DFT results

| Compound | Symmetry | Functional | R(450 nm) [%] | R(550 nm) [%] | R(633 nm) [%] | R(650 nm) [%] |
|---|---|---|---|---|---|---|
| monoclinic Y5Se7 | C2/m, No. 12 | r2SCAN+rVV10 | 25 | 20 | 17 | 16 |
| cubic PdPtCuIn | F-43m, No. 216 | DFT (r2SCAN) | 46 | 56 | 62 | 63 |
| orthorhombic SrPt2Al | Pnma, No. 62 | DFT (r2SCAN) | 57 | 56 | 56 | 56 |
| tetragonal Li4Pt2CdZn | P-4m2, No. 115 | DFT (r2SCAN) | 58 | 67 | 73 | 74 |
| monoclinic Ca3Ni2Sn4 | C2/m, No. 12 | DFT (r2SCAN) | 48 | 43 | 50 | 49 |
| Sc6Co2Ge | Immm | DFT (r2SCAN) | 54 | 53 | 53 | 54 |
| BaLaAuSi3 | Fmmm | DFT (r2SCAN) | 42 | 48 | 43 | 42 |
| NbNiZn | Pmma | DFT (r2SCAN) | 62 | 59 | 59 | 59 |
| hexagonal RhPtSn | P6_3/mmc, No. 194 | DFT (r2SCAN) | 43 | 47 | 50 | 51 |
| tetragonal Mg6RhZn | I4/mmm, No. 139 | DFT (r2SCAN) | 72 | 72 | 69 | 69 |
| ZrSi2 | Pnma | DFT (r2SCAN) | 51 | 52 | 53 | 53 |
| monoclinic Ba5LaO6 | C2/m, No. 12 | DFT (r2SCAN) | 8 | 5 | 2 | 2 |